compound  space group  case  method  remark  formation enthalpy [eV]
Sc4BiSb2  I-42d  neutral Sc vacancy, 28-atom cell, from the pure elements  HSE06  doubtful: it includes the strain energy of another functional's geometry  0.9